PBEsol ΔSCF on r2SCAN+rVV10 geometries gives a surface Ti atom (bonded to 3 O, and to O and C of the adsorbate; 0.7 Å above the adsorbate-free surface's top heavy atom) beside intact adsorbed benzaldehyde on TiN(111), with a full layer of O in the places of the next N, and H on one O in three (coverage 1.08 per nm²) (remark: its lab check passed, but had no case like this; an idealized termination; a bond of the surface opens) a core-level Ti 2p3/2 binding-energy shift (relative to the substrate's own line) of 0.54 eV.